| formula | space group | case | theory | remark | result |
|---|---|---|---|---|---|
| V2RuFe | P4/mmm | (110) surface, 4.1 Å film | DFT-PBE | doubtful: it includes the strain energy of another functional's geometry | γ_surf 2.49 J m⁻² |
| GeHfN₂O(010) surface | #9 | 9.3 Å film | TPSS | - | ionization potential 4.43 eV |
| Ruddlesden–Popper Li₂Nb₂O₇Sr | #63 | N_O (site 1 of 4), 1 in 14 | DFT-PBE | - | total spin magnetic moment of the cell 1 Bohr magnetons; highest spin moment of any atom 0.712 Bohr magnetons |
| Ge₅Si₅Sn₂ | #1 | - | DFT-PBEsol | - | a 4.040 Å; unit-cell edge length b 8.116 Å; c-axis lattice parameter 9.029 Å |
| WTeMo2O12 | I4mm | - | DFT-PBE | doubtful | average high-frequency dielectric constant 6.675; orientationally averaged refractive index in the long-wavelength limit 2.584 |
| beta-GaAlO3 | C2/m | neutral Al-on-Ga antisite, 30-atom cell, from the pure elements | revPBE | doubtful: it includes the strain energy of another functional's geometry | defect formation energy -2.85 eV |
| Al₅As₄P | #8 | P_As[0] (site 4 of 4), 30-atom cell | GLLB-SC | - | theoretical widest band gap in the vicinity of the Fermi level 2.529 eV; theoretical occupied-unoccupied gap 2.529 eV |
| C₂GaNb | #186 | v_Ga[0], 32-atom cell, from the pure elements | DFT-PBEsol | - | defect formation energy 5.44 eV |
| WMo2 | Cmcm | (001) surface, 4.4 Å film | DFT (LDA) | - | work function φ 4.43 eV |
| platinum disulphide | #164 | two-dimensional crystal, 2 layers | hybrid DFT (HSE06) | - | ionization potential 6.08 eV |
| CGe₄PbSi₄ | #44 | Sb_Ge (site 1 of 4), 25% Sb | DFT (LDA) | doubtful | electronic density of states near the Fermi level (within about 0.4 eV) 0.214 states/eV per atom |
| trirutile magnesium ditantalate(001) surface | - | 4.6 Å film | DFT-PBEsol | - | ⟨d_NN⟩ 1.873 Å; distance between the top and bottom atomic planes of the slab 4.080 Å; min. internuclear distance 1.821 Å |